diffusion of the Ni self-interstitial along the Σ3 (111)[1-10] symmetric tilt grain boundary in fluorite NiSi2 / r2SCAN (remark: not checked against measurements) / segregation energy from the same defect in bulk NiSi2 (negative if bound): -1.52 eV